formula & system & method & remark & result \\
\hline
H-terminated Ru(0001) with one H atom in every fcc hollow & reaction Hf(MeCp)2Me(OMe) → Hf(MeCp)2(OMe)* + Me* (Hf(MeCp)2Me(OMe) = methoxo(methyl)bis(methylcyclopentadienyl)hafnium), at a gas pressure of 10 Pa, in a 1.01 nm² simulation cell & transition-state theory on rev-vdW-DF2//r²SCAN+rVV10 & this method missed its lab check on sticking probabilities; another reaction may be faster; crowded by its periodic images; from a constrained structure, not a true saddle; the product can fall back, so it assumes a further step that takes 1 s; with estimated vibrations & log10(net TOF / s⁻¹) at 150 °C, without competing reactions -15.3; log10(net TOF / s⁻¹) at 250 °C, without competing reactions -15.4; log10(net TOF / s⁻¹) at 350 °C, without competing reactions -15.5; log10(net TOF / s⁻¹) at 450 °C, without competing reactions -15.5 \\
OH-covered m-HfO$_2$($\bar{1}$11) (terminal hydroxyls: 2.3 nm⁻², bridging hydroxyls: 2.3 nm⁻²) & reaction [C6H6N]* + Hf(NMe2)4 → NMe2* + [C6H6N]Hf(NMe2)3 (Hf(NMe2)4 = tetrakis(dimethylamido)hafnium) at a full inhibitor layer of aniline (bound by aniline + OH* → C6H6N* + H2O; 4.6 per nm²), at a gas pressure of 10 Pa, in a 1.31 nm² simulation cell & transition-state theory on HSE06-D3(BJ)//r²SCAN+rVV10 & not checked against measurements; from a constrained structure, not a true saddle; the final products' energy is unknown; with estimated vibrations & log10(net TOF / s⁻¹) at 150 °C, without competing reactions -94.6; log10(net TOF / s⁻¹) at 250 °C, without competing reactions -78.2; log10(net TOF / s⁻¹) at 350 °C, without competing reactions -67.1 \\
bare Cu(111) slab & reaction Ru(EtCp)2 → C14H17Ru* + H* (by C-H scission; Ru(EtCp)2 = bis(ethylcyclopentadienyl)ruthenium) at a full inhibitor layer of 1,2,4-triazole (bound by triazole → C2H2N3* + ½ H2; 5.4 per nm²), less one molecule per cell,, at a gas pressure of 10 Pa, in a 1.48 nm² simulation cell & transition-state theory on rev-vdW-DF2//r²SCAN+rVV10 & not checked against measurements; an unconfirmed saddle; assumes that the H is carried off; the inhibitors move aside, over an unknown barrier; with estimated vibrations & log10(net TOF / s⁻¹) at 150 °C, without competing reactions -18.6; log10(net TOF / s⁻¹) at 250 °C, without competing reactions -15.2; log10(net TOF / s⁻¹) at 350 °C, without competing reactions -12.8 \\
bare W(110) slab & reaction Mo(cht)(CO)3 → C10H7MoO3* + H* (by C-H scission; Mo(cht)(CO)3 = tricarbonyl(cycloheptatriene)molybdenum) at a full inhibitor layer of 3-hexyne (bound by hexyne → C6H9* + ½ H2; 3.4 per nm²), at a gas pressure of 10 Pa, in a 1.48 nm² simulation cell & transition-state theory on r²SCAN+rVV10 & not checked against measurements; assumes that the H is carried off; from a constrained structure, not a true saddle; the top may be a constrained point on the way into the layer; with estimated vibrations & log10(net TOF / s⁻¹) at 150 °C, without competing reactions -30.9; log10(net TOF / s⁻¹) at 250 °C, without competing reactions -25.9; log10(net TOF / s⁻¹) at 350 °C, without competing reactions -22.4 \\